* entrance-channel complex of the gas-phase TaI₅ + CH₃SH → Ta(CH₃S)I₄ + HI protolysis, S = 0: ωB97X-D3(BJ) ΔS(298 K, 1 bar) relative to separated reactants -162.4 J/(mol K), q_Hirshfeld (first reactant fragment) -0.22 e
* a W vacancy near the interface of amorphous HfO2 on monolayer WSe2, 3.2 Å into the monolayer WSe2 from interface 2, at a site bonded to 6 Se: HSE06+D3(BJ) (remark: one site in one model; the carrier is trapped on other atoms nearby; a broken-symmetry spin state; this method missed its lab check) U_eff = E(q+1) + E(q−1) − 2E(q) at q = -1 0.46 eV
* low-density amorphous InGaZnO₄ (5.53 g/cm³), In atom (bonded to 5 O; to 4 O without the defect; 2.72 Å from the defect) at an O vacancy with one H 2.5 Å away (charge -1; as H on metal; the missing O was bonded to 4 In; the metals nearest to the vacant site are In at 1.9 Å, In at 2.0 Å, In at 2.5 Å, In at 2.7 Å and Ga at 3.6 Å): LAK on r2SCAN geometries (remark: such values missed their lab check, which had only other elements; a learned potential made the glass; metals trap two of the electrons, and in HSE06 such forms are almost never as stable as charge +1; includes a lasting rearrangement of the glass; the sign means little, as η is near 1) ¹¹⁵In quadrupolar coupling constant C_Q 171 MHz
* bare bixbyite Y₂O₃(111) surface, ligand transfer O* + CF4 → O-CF3* + F*, which hands F to a top Y atom (originally bonded to 5 O), surface area of 1.94 nm² per cell: r2SCAN+rVV10 (remark: not checked against measurements; the ligand ends on another atom) reaction energy referenced to the separated reactants -3.43 eV
* ordered AlSb₀.₇₅As₀.₂₅ (P4̄3m, cubic), Bi incorporated on the Sb sublattice (Bi(Sb)), chemically ordered alloy: r2SCAN+rVV10 Bader charge on Bi for defect charge state q = 0 -1.70 e
* hydroxylated monoclinic HfO2(001), with 7.6 bridging OH per nm², surface Hf atom (bonded to 6 O; 1.6 Å below the adsorbate-free surface's top heavy atom) beside the adsorbed product of the step O-H* + (O)2Hf(NMe2)2* → (O)3Hf(NMe2)* + HNMe2 (earlier: Hf(NMe2)4 binds at O-H and loses NMe2 as HNMe2, then the grafted group loses NMe2 as HNMe2 to another O-H), coverage 0.95 per nm²: HSE06 ΔSCF on r2SCAN+rVV10 geometries (remark: its lab check passed, but had no case like this; its calibration, in a metal, may not carry over; the product may have lower forms; less sure for a transition metal in a compound) Hf 4f7/2 core-level binding energy (CLBE, from the surface's pre-adsorption vacuum level, aligned to one measured peak) 21.42 eV
* InP (indium phosphide), P-P pair (P(In)–P(In)), charge -1, spin 1/2, about C1 symmetry, nucleus: In with 4 P at 2.55 to 2.57 Å, 3.74 Å from the atom with the most spin: r2SCAN on HSE06 geometries (remark: this charge is never the stable one) net unpaired spin inside the atomic Voronoi polyhedron 0.023 electrons
* Al(CH₃CH(CH₂)CH₃)3(ads) → Al(CH₃CH(CH₂)CH₃)2(ads) + CH₃CH(CH₂)CH₃(ads) on NiAl(110) (Al/Ni termination) precovered with 7.3 CO per nm², in-plane cell area 1.64 nm²: harmonic transition-state theory on RPBE//rev-vdW-DF2 (remark: it may split as it lands; the barrier may be far too high, as the top wasn't joined to the reactant; no saddle, as the path falls straight to the products; may be too fast, as any rise to the separated fragments isn't counted; the reactant is unbound in this method, so this means little) log₁₀ of the forward rate constant kf (s⁻¹) at 200 °C -5.9, log₁₀ of the forward rate constant kf (s⁻¹) at 300 °C -2.9, log₁₀ of the forward rate constant kf (s⁻¹) at 400 °C -0.9
* an extra Sb atom in phosphosilicate glass with one P to eight Si, charge -1, Fermi level at mid-gap, mean over cells' lowest sites: DD-PBE0 on r2SCAN geometries (remark: not checked against measurements; the glass is a bond-switching model) E_sol (ref. free Sb atom) 2.50 eV
* Si3≡Si• dangling bond near the HfO₂/Si(001) interface, 0.6 Å into the Si from interface 1, the upper (001) face of Si against HfO2, total charge 0, reaction: Si• + H2 → Si-H + H: DFT-HSE06 (remark: one path at one site in one model; this method missed its lab check) reaction energy from isolated reactants to isolated products 1.24 eV
* AlN (aluminum nitride), B-B pair (B(Al)–B(Al)), charge -1, spin 1/2, about C1 symmetry, nucleus: B with 3 N at 1.58 to 1.59 Å, part of the defect and with the most spin: r2SCAN on HSE06 geometries (remark: this charge is never the stable one) boron-11 quadrupole coupling constant (QCC) 0.08 MHz, net unpaired spin inside the atomic Voronoi polyhedron 0.477 electrons
* oxidation of the Si–Si bond in the silicon cluster model SiF₃-SiH₃ by ClO⁻ in aqueous solution, explicit solvation by 3 extra H2O, etchant conc. 1 M, nonconcerted oxidation, alternate mechanism to the lowest found: r2SCAN-D4/SMD//B3LYP-D4 (remark: this method missed its lab check; rough, as a constrained structure stands in for a saddle; only the oxidant's O transfer was searched, and its Cl transfer may be much faster) overall free-energy barrier ΔG‡ (25 °C, largest climb from the reactants or any earlier minimum) 43.9 kJ/mol
* 6-layer stack of BN in Ab Bc Ab Bc Ca Bc stacking, stacking notation starts at the bottom, capitals mark anions: r2SCAN+rVV10 separation of the closest atomic planes of layers 1 and 2 (numbered bottom to top) 3.276 Å, separation of the closest atomic planes of layers 2 and 3 (numbered bottom to top) 3.260 Å, separation of the closest atomic planes of layers 3 and 4 (numbered bottom to top) 3.259 Å, separation of the closest atomic planes of layers 4 and 5 (numbered bottom to top) 3.262 Å, separation of the closest atomic planes of layers 5 and 6 (numbered bottom to top) 3.276 Å
* monoclinic zirconium dioxide, Al-Ta pair (Al(Zr)–Ta(Zr)), charge -1, spin 1/2, about C1 symmetry, nucleus: Zr with 7 O at 2.04 to 2.28 Å, 3.4 Å from the atom with the most spin: DD-PBE0 on HSE06 geometries (remark: hardly checked against measurements for such a metal; the isotropic part lacks core polarization) axial hyperfine parameter b of ⁹¹Zr (defined by A∥ = a + 2b) 0.61 MHz
* amorphous multicomponent oxide with In, Ga and Zn cations in a mole ratio of 3:1:1, In atom (bonded to 6 O; 3.04 Å from the defect) at interstitial H (charge +1; as a hydroxyl; nearest metals Ga at 2.4 Å, In at 2.6 Å, In at 2.7 Å, Zn at 2.8 Å and In at 3.0 Å): DFT-r2SCAN (remark: such values missed their lab check, which had only other elements; a learned potential made the glass) ¹¹⁵In quadrupolar coupling constant C_Q 173 MHz, asymmetry ηQ of the quadrupole coupling tensor 0.49
* 2H-MoS2 (P63/mmc), F on S's site next to Se on S's site, 2H polytype, at the measured lattice, charge +1: DFT-r2SCAN q_Bader(Mo) for one atom 3.6 Å from the defect center (higher of 2 distinct values at this distance) 1.32 e, average Bader charge of 4 S atoms 4.1 Å from the defect center -0.61 e, average Bader charge of 2 S atoms 4.2 Å from the defect center -0.62 e, Bader charge on a single S atom at 4.7 Å from the defect centre -0.62 e, Bader charge on a single S atom at 4.8 Å from the defect centre -0.62 e, average Bader charge of 2 S atoms 5.2 Å from the defect center -0.60 e
* one Pb atom on free-standing monolayer 1T-PtSe2 with one Pt vacancy, where it lands from above: r2SCAN+rVV10 (remark: the atom pulls one of the sheet's from its place) net Bader charge of Pb 0.80 e, m_Hirshfeld(Pb) 0.00 μ_B, spin moment of the whole cell (N↑ − N↓) 0.0 μ_B, nearest-neighbour Pb–Se distance 2.78 Å
* amorphous oxide of Ga and Zn in the atomic ratio 2:1, 17 O atoms (those within 4 Å of the defect) at an O vacancy holding two H (charge 0; as two H on metals; the missing O was bonded to 2 Ga and 2 Zn; nearest metals Zn at 1.7 Å, Ga at 2.0 Å, Ga at 2.2 Å, Zn at 2.4 Å and Zn at 3.5 Å): DFT-r2SCAN (remark: not checked against measurements; a learned potential made the glass) mean initial-state O 1s core-level shift (CLS) in binding energy vs. the same atoms without the defect 0.05 eV
* pristine GaN(101̄0), band of the Mo-O stretch of O bonded to Ga and Mo (one mode per cell) at the reacting site after the step MoO2Cl2 → MoO2Cl* + Cl*, in-plane cell area of 1.0 nm²: DFT-PBEsol (remark: not checked against measurements; the product may have lower forms; rough, from few k-points) IR intensity per cell summed over both in-plane directions 410 km/mol
* formation of CH* and H* from adsorbed CH₂ on (010)-oriented ScSi with Sc/Si surface termination (Miller indices for c < a < b): rev-vdW-DF2 (remark: not checked against measurements) reaction energy with each species adsorbed separately -0.17 eV
* reaction chd* → cyclo[CH2CHCHCHCHCH]* + H* on Ru(0001) precovered with 1.9 (MeCp) per nm², 1.59 nm² cell, chd: 1,3-cyclohexadiene: r2SCAN+rVV10//rev-vdW-DF2 (remark: the same calculation in rev-vdW-DF2 missed its lab check on clean surfaces' barriers; the clean surface's cell may differ in width) difference in gas-referenced transition-state energy between the covered and clean surfaces (covered − clean) 0.66 eV
* HfO₂/SiO₂/Si(001), interstitial O (charge 0; 3.5 Å into the Si from the Si/SiO2 interface at the channel's upper face; nearest its centre are O at 0.0 Å, Si at 1.6 Å and Si at 1.6 Å) in a stack: PBEsol on HSE06 geometries (remark: atoms' shifts narrowly missed their lab check; one small model of the interface) defect-induced Si 2p BE shift in the initial-state approximation (one atom, 3.6 Å from the defect center) 0.03 eV, defect-induced Si 2p BE shift in the initial-state approximation (one atom, 3.7 Å from the defect center) 0.06 eV, defect-induced Si 2p BE shift in the initial-state approximation (one atom, 3.8 Å from the defect center) 0.08 eV, defect-induced Si 2p BE shift in the initial-state approximation (one atom, 3.9 Å from the defect center) 0.02 eV, defect-induced initial-state Si 2p binding-energy shift averaged over 2 atoms 4.0 Å from the defect center 0.06 eV, defect-induced initial-state Si 2p binding-energy shift averaged over 2 atoms 4.1 Å from the defect center 0.05 eV
* hydroxylated (101) face of α-cristobalite SiO₂ with 4.9 OH nm⁻² present as single silanols, band of the antisymmetric N-C stretch of CH3 bonded to N (3 modes per cell) at the reacting site after the step Mg-O-H* + Hf(NMe2)4 → Mg-O-Hf(NMe2)3* + HNMe2 (earlier: MgCp2 binds at O-H and loses Cp as CpH, then H2O replaces the grafted group's Cp with OH, releasing CpH), in-plane cell area of 1.6 nm²: DFT-PBEsol (remark: the product may have lower forms) mean bond distance of the stretching bonds 1.451 Å
* (NH₂ + H)/Si(100)-(2×1) (one pair per dimer, all NH₂ on one side of the row), Cl atom (bonded to Ta; one of 5 alike) of intact adsorbed TaCl5, surface coverage 0.85 nm⁻²: HSE06 ΔSCF on r2SCAN+rVV10 geometries (remark: its lab check passed, but had no case like this; less sure, as electrons probably drifted into a level that the hole pulls down) Cl 2p3/2 core-level binding energy (CLBE, from the surface's pre-adsorption vacuum level, aligned to one measured peak) 203.45 eV